| crystal | space group | system | measured | functional | remark | result |
|---|---|---|---|---|---|---|
| LaIrSi | P2$_1$3 | under 2 GPa | LaIrSi (LaIrSi (ZrOS) type, P213) at ambient pressure: band gap = 0 eV (a metal, no gap) | AM05 | - | calculated band gap E$_g$ 0.00 eV |
| Ag$_3$AuS$_2$ | R32 | - | - | r2SCAN | - | orientationally averaged effective hole mass (harmonic average) 0.886 m_e; Hill shear modulus 4.99 GPa; Hill-averaged Young's modulus 14.48 GPa; elastic constant C$_{11}$ 65.78 GPa; elastic constant C$_{12}$ 50.85 GPa |
| CrMn2Br6 | C2/m | - | - | rev-vdW-DF2 | - | max. atomic spin moment m$_s$ 4.400 μB |
| Pb$_6$SSe$_4$Te | P3m1 | ε$_{biax}$ = +2.4% in the (0001) plane | - | N12 | - | average volume per atom 30.0 Å³/atom |
| Ce$_2$Ir$_3$PdSi$_4$ | P-4m2 | under 5 GPa | - | r2SCAN | doubtful | average volume per atom 16.8 Å³/atom |
| ScBi3Ru2O9 | C2/m | at 20 GPa | - | r2SCAN | - | DOS near E$_F$ (about ±0.4 eV) 0.264 states/eV per atom; spin polarization near E$_F$ -69.07 %; max. atomic spin moment m$_s$ 0.712 μB |
| RbVBr$_3$ | P6$_3$/mmc | uniaxial [1-100] strain of +1.5%, laterally clamped | - | PBEsol | - | net spin moment 0.60 Bohr magnetons per atom |
| CdHg$_3$STe$_3$ | Amm2 | ε$_{biax}$ = +2% in the (001) plane | - | Stillinger-Weber (force field) | - | elastic strain energy 4.466 meV per atom; ⟨σ$_∥$⟩ (tension positive) 1.117 GPa |